crystal & system & method & remark & result \\
\hline
180-degree domain wall lying in (100) in ferroelectric Pca21 HfO$_{2}$ & unflipped tetragonal pattern, in-register polar layers, under 0% (a) and +3% (b) strain orthogonal to the polar axis & HSE06 on r2SCAN+rVV10 geometries & not checked against measurements & E$_{DW}$ 158 mJ/m²; barrier for rigid one-step wall motion, O staying in its cation tetrahedron 137.3 mJ/m² \\
180° domain wall on the (21-30) plane in wurtzite Zn$_{0.667}$Mg$_{0.333}$O & IDB* with kinks 2.5 u.c. apart, migration step = shift of the existing kinks, one random sample, N = 216 sites & HSE06 on r2SCAN+rVV10 geometries & not checked against measurements & E$_{DW}$ 148 mJ/m² \\
180° domain wall on the (11-20) plane in wurtzite Al$_{0.875}$B$_{0.125}$N & (11-20) armchair IDB, one 240-site random-alloy cell & LDA on r2SCAN+rVV10 geometries & not checked against measurements & E$_{DW}$ 328 mJ/m²; average domain wall migration barrier per unit area for a one-step advance of a flat wall 266 mJ/m² \\
180° domain wall on the (10-10) plane in wurtzite Al$_{0.833}$Y$_{0.167}$N & IDB* (zigzag) domain wall, one random supercell of 216 sites, no configurational averaging & HSE06 on r2SCAN+rVV10 geometries & not checked against measurements & E$_{DW}$ 174 mJ/m²; average domain wall migration barrier per unit area for a one-step advance of a flat wall 486 mJ/m² \\
the 180° domain wall on (31-40) in wurtzite ZnO & an IDB* with a kink every 3½ cells, whose step moves those kinks, at -2% biaxial strain across the polar axis & LDA on r2SCAN+rVV10 geometries & not checked against measurements & E$_{DW}$ 238.4 mJ/m²; domain-wall motion barrier per unit wall area 93.5 mJ/m² \\
the 180° domain wall on (11-20) in wurtzite Al0.583Ga0.417N & the armchair inversion boundary, one random arrangement of 240 sites & r2SCAN on r2SCAN+rVV10 geometries & not checked against measurements & E$_{DW}$ 327 mJ/m²; average domain wall migration barrier per unit area for a one-step advance of a flat wall 327 mJ/m² \\
180-degree domain wall lying in (110) in ferroelectric Pca21 Hf$_{0.5}$Zr$_{0.5}$O$_{2}$ & with the tetragonal pattern kept and the polar layers in register, cations ordered in planes that alternate along c & HSE06 on r2SCAN+rVV10 geometries & not checked against measurements; the cell's two walls differ & E$_{DW}$ 304.9 mJ/m²; barrier for rigid one-step wall motion, O staying in its cation tetrahedron 57.5 mJ/m² \\
180-degree domain wall lying in (010) in ferroelectric Pca21 Hf$_{0.857}$La$_{0.071}$Ta$_{0.071}$O$_{2}$ & wall type with switched tetragonal distortion and zero relative shift of the polar layers, equivalent locally to Pbca, one random distribution of the cations, 168 sites in the model & LDA on r2SCAN+rVV10 geometries & not checked against measurements & E$_{DW}$ -55 mJ/m²; mean barrier for the wall to move one step, held flat (with oxygen crossing the cation plane) 292 mJ/m² \\
180° domain wall on the (10-10) plane in wurtzite GaN & m-plane IDB*, +5% basal-plane biaxial strain & r2SCAN+rVV10 & not checked against measurements & E$_{DW}$ 251.7 mJ/m²; domain-wall motion barrier per unit wall area 389.4 mJ/m²; field needed to eliminate the energy barrier to moving the whole wall at 0 K 21 MV/cm; polarization change across the domain wall 234.5 μC/cm2 \\
180° domain wall on the (10-10) plane in wurtzite Ga$_{0.565}$Sc$_{0.435}$N & IDB* (zigzag) domain wall, one random supercell of 216 sites, no configurational averaging & PBEsol on r2SCAN+rVV10 geometries & not checked against measurements & E$_{DW}$ 187 mJ/m²; average domain wall migration barrier per unit area for a one-step advance of a flat wall 224 mJ/m² \\
180° domain wall on the (31-40) plane in wurtzite AlP & IDB* inversion domain boundary, kinks every 3½ unit cells, wall step by motion of these kinks, biaxial strain of -3% normal to the c axis & DFT (PBEsol) & not checked against measurements & E$_{DW}$ 268.3 mJ/m²; domain-wall motion barrier per unit wall area 133.0 mJ/m²; polarization change across the domain wall 197.8 μC/cm2 \\
180-degree domain wall lying in (010) in ferroelectric Pca21 ZrO$_{2}$ & tetragonal displacement pattern conserved, polar layers translated by 1/2 unit cell, (ε$_{a}$, ε$_{b}$) = (+3%, 0%) perpendicular to P & r2SCAN+rVV10 & not checked against measurements & E$_{DW}$ 243.7 mJ/m²; barrier for rigid one-step wall motion, O staying in its cation tetrahedron 23.5 mJ/m²; threshold electric field for barrierless motion of the entire domain wall at 0 K (O stays in its cation tetrahedron) 1.4 MV/cm; ΔP across the wall (O staying in its cation tetrahedron) 93.2 μC/cm2; interfacial expansion normal to the DW 11 pm \\
180° domain wall on the (10-10) plane in wurtzite Ga$_{0.870}$B$_{0.130}$N & IDB* (zigzag) domain wall, one random supercell of 216 sites, no configurational averaging & r2SCAN+rVV10 & not checked against measurements & E$_{DW}$ 335 mJ/m²; average domain wall migration barrier per unit area for a one-step advance of a flat wall 617 mJ/m² \\
the 180° domain wall on (11-20) in wurtzite ZnSe & the armchair inversion boundary & r2SCAN meta-GGA & not checked against measurements & E$_{DW}$ 159.3 mJ/m²; domain-wall motion barrier per unit wall area 123.8 mJ/m²; polarization change across the domain wall 115.3 μC/cm2 \\
180° domain wall on the (11-20) plane in wurtzite AgI & armchair inversion domain boundary, +3% biaxial strain perpendicular to the c axis & r2SCAN+rVV10 & not checked against measurements & E$_{DW}$ 19.4 mJ/m²; domain-wall motion barrier per unit wall area 27.0 mJ/m²; field needed to eliminate the energy barrier to moving the whole wall at 0 K 19 MV/cm; polarization change across the domain wall 37.3 μC/cm2 \\
180° domain wall on the (11-20) plane in wurtzite Al$_{0.792}$B$_{0.208}$N & (11-20) armchair IDB, one 240-site random-alloy cell & LDA on r2SCAN+rVV10 geometries & not checked against measurements; a lower form on the path isn't counted & E$_{DW}$ 375 mJ/m² \\
180° domain wall on the (31-40) plane in wurtzite LiI & IDB* inversion domain boundary, kinks every 3½ unit cells, wall step by motion of these kinks, biaxial strain of -3% normal to the c axis & r2SCAN meta-GGA & not checked against measurements & E$_{DW}$ 34.6 mJ/m²; domain-wall motion barrier per unit wall area 19.2 mJ/m²; polarization change across the domain wall 48.6 μC/cm2 \\
the 180° domain wall on (11-20) in wurtzite Zn0.833Ca0.167O & the armchair inversion boundary, one random arrangement of 240 sites & r2SCAN on r2SCAN+rVV10 geometries & not checked against measurements & E$_{DW}$ 163 mJ/m²; average domain wall migration barrier per unit area for a one-step advance of a flat wall 110 mJ/m² \\
the 180° domain wall on (11-20) in wurtzite Al0.833Mg0.083Ti0.083N & the armchair inversion boundary, one random arrangement of 240 sites & PBEsol on r2SCAN+rVV10 geometries & not checked against measurements & E$_{DW}$ 263 mJ/m²; average domain wall migration barrier per unit area for a one-step advance of a flat wall 216 mJ/m² \\
180° domain wall on the (21-30) plane in wurtzite BN & IDB* inversion domain boundary, kinks every 2½ unit cells, wall step by motion of these kinks, biaxial strain of +2% normal to the c axis & r2SCAN meta-GGA & not checked against measurements & E$_{DW}$ 833.8 mJ/m²; domain-wall motion barrier per unit wall area 614.4 mJ/m²; polarization change across the domain wall 413.5 μC/cm2 \\
180° domain wall on the (10-10) plane in wurtzite SiC & m-plane IDB*, +2% basal-plane biaxial strain & r2SCAN+rVV10 & not checked against measurements & E$_{DW}$ 435.2 mJ/m²; domain-wall motion barrier per unit wall area 916.6 mJ/m²; field needed to eliminate the energy barrier to moving the whole wall at 0 K 37 MV/cm; polarization change across the domain wall 367.2 μC/cm2 \\
180° domain wall on the (21-30) plane in wurtzite Al$_{0.917}$Y$_{0.083}$N & IDB* with kinks 2.5 u.c. apart, migration step = shift of the existing kinks, one random sample, N = 216 sites & LDA on r2SCAN+rVV10 geometries & not checked against measurements & E$_{DW}$ 268 mJ/m² \\
(110) boundary between ferroelectric domains with polarizations 180° apart in tetragonal KNbO$_{3}$ & at -3% biaxial strain perpendicular to the polar axis & r2SCAN+rVV10 & not checked against measurements & E$_{DW}$ 49.4 mJ/m²; polarization change across the domain wall 123.7 μC/cm2; interfacial expansion normal to the DW 2 pm; largest Bloch-like polar displacement in the wall 0.000 Å \\
(110) boundary between ferroelectric domains with polarizations 180° apart in tetragonal PbTiO$_{3}$ & at +1% biaxial strain perpendicular to the polar axis & LDA on r2SCAN+rVV10 geometries & not checked against measurements & E$_{DW}$ 158.4 mJ/m² \\